{"formula": "AgLi3B4", "sg": "No. 187", "xc": "r2SCAN+rVV10", "E_form [eV/atom]": -0.09}
{"formula": "YAsSe", "sg": "Pnma", "xc": "r²SCAN", "photon-energy span of the hyperbolic band [eV]": 0.00, "C* value in CIELAB colour space": 10, "L* value": 72, "redness (a*)": -1, "CIE 1976 colour parameter b*": 10, "integrated solar absorptance A_sol of an optically flat surface [%]": 56}
{"formula": "NbMg3N", "sg": "No. 164", "xc": "GGA-PBEsol", "mean atomic volume [A^3/atom]": 16.8}
{"formula": "Sn2BiTe4", "sg": "No. 166", "xc": "GGA-PBEsol", "mean atomic volume [A^3/atom]": 31.9}
{"formula": "Be2SrGe2", "sg": "No. 139", "xc": "GGA-PBEsol", "mean atomic volume [A^3/atom]": 16.7}
{"formula": "CeKIO6", "sg": "No. 149", "xc": "r2SCAN+rVV10", "total magnetic moment per atom [μB per atom]": 0.00}
{"formula": "TiHfN", "sg": "No. 65", "xc": "r²SCAN", "ρ_calc [g cm⁻³]": 9.64, "energy above the lowest-energy combination of other phases [meV per atom]": 19, "cohesive energy per atom [eV/atom]": 6.67, "Fermi-level density of states [per eV per atom]": 0.42}
{"formula": "Zn4Y3BaSe2", "sg": "No. 166", "xc": "r2SCAN, from the Fermi surface", "average Drude plasma frequency [eV]": 2.74}
{"formula": "Ca3GeS4", "sg": "No. 160", "xc": "r²SCAN", "electron effective mass m* [m₀]": 0.27}
{"formula": "AlLaTeO6", "sg": "No. 149", "xc": "r²SCAN", "calculated bandgap energy [eV]": 4.31}
{"formula": "VKCl6", "sg": "No. 15", "xc": "HSE06", "calculated bandgap energy [eV]": 1.77}
{"formula": "MgZn5O6", "sg": "Cmmm", "xc": "r²SCAN", "E_form [eV/atom]": -1.81}
{"formula": "Tl2PtCl6", "sg": "Fm-3m", "case": "temperature: 600, doping: 21", "xc": "scattering in proportion to the density of states in r2SCAN with spin-orbit coupling", "Seebeck coefficient at 600 K and an electron concentration of 10²¹ cm⁻³ with a scattering rate proportional to the density of states [uV/K]": -32, "p-type Seebeck coefficient S (p = 10²¹ cm⁻³, T = 600 K, τ⁻¹ ∝ DOS) [uV/K]": 227}
{"formula": "OsTcWSc", "sg": "No. 51", "xc": "r²SCAN", "phonon-limited resistivity at 300 K along the most conductive direction (r2SCAN) [μΩ-cm]": 6.41, "r2SCAN electrical resistivity anisotropy ratio (max/min)": 1.46, "ρ_ph(77 K) from Ziman's formula with r2SCAN [μΩ-cm]": 0.99, "r2SCAN relative temperature coefficient of the electron-phonon resistivity, d(ln ρ)/dT, at 300 K [% per K]": 0.371, "Drude relaxation time at 300 K (r2SCAN) [fs]": 34.1, "ħω_p (r²SCAN) [eV]": 4.45}
{"formula": "Li4ZnAl3", "sg": "P-4m2", "xc": "phonons alone in PBEsol, at 300 K", "electron MFP at 300 K [nm]": 24.6}
{"formula": "CsBrF6", "sg": "No. 148", "xc": "r2SCAN+rVV10", "ρ_calc [g cm⁻³]": 3.99, "energy above the lowest-energy combination of other phases [meV per atom]": -76, "cohesive energy per atom [eV/atom]": 2.59}